Calculated properties

According to G0W0@ωB97X-D3(BJ)//ωB97X-D3(BJ), gaseous Ru(PhEt)(C4H6) (name: (butadiene)(ethylbenzene)ruthenium) (remark: not checked against measurements) has an electron binding energy of occupied level 25, numbered downward from the highest with degenerate levels taken together of 23.9 eV, an electron binding energy of occupied level 26, numbered downward from the highest with degenerate levels taken together of 24.9 eV and an electron binding energy of occupied level 27, numbered downward from the highest with degenerate levels taken together of 26.8 eV. According to G0W0@ωB97X-D3(BJ)//ωB97X-D3(BJ), gaseous GeCl3(OCH2CF3) (name: trichloro(2,2,2-trifluoroethoxy)germane) (remark: not checked against measurements) has an electron binding energy of occupied level 25, numbered downward from the highest with degenerate levels taken together of 32.4 eV, an electron binding energy of occupied level 26, numbered downward from the highest with degenerate levels taken together of 38.6 eV and an electron binding energy of occupied level 27, numbered downward from the highest with degenerate levels taken together of 41.2 eV.